Computed values

We ran LAK on interstitial Cl in a stack of amorphous HfO2 between TiN(001) electrodes (2.3 Å from the electrode's outer plane at interface 1, 8.6×10¹³ per cm²) (remark: one site in one model; the defect moves or rebonds away from this site; includes a wider rearrangement of the stack; not checked against measurements) and found that its defect formation energy at the electrode Fermi level, referenced to Cl$_{2}$ molecules is -0.56 eV. We ran HSE06 on Ti on Hf's site in a stack of monoclinic HfO2(010) between Mo(110) electrodes with 5.6 more O per nm² (10.5 Å from the electrode's outer plane at interface 2, in the monoclinic HfO2, at a site bonded to 7 O, 9.4×10¹³ per cm²) (remark: one site in one model; a hybrid's energy for a metal is a doubtful reference; not checked against measurements) and found that its formation enthalpy at the electrode's Fermi level, hcp titanium and hcp hafnium references is 1.53 eV.